interstitial O near the monoclinic ZrO₂(001)/amorphous SiO₂ interface, 2.4 Å into the monoclinic ZrO2 from interface 1, bonded to 1 O at charge +2, bonded to 1 Si + 1 Zr at charge -2 by HSE06 (remark: one site in one model; includes a wider rearrangement of the stack; the defect moves or rebonds away from this site; not converged with the cell's size; its depth differs with its charge; this method missed its lab check) => ε(+2/0) − E_VBM (monoclinic ZrO₂) 2.21 eV, (+2/0) trap depth below the conduction band of monoclinic ZrO₂ (EC − ET) 3.00 eV, (+2/0) charge transition level above the a-SiO₂ VBM 2.75 eV, E_CBM(a-SiO₂) − ε(+2/0) 4.72 eV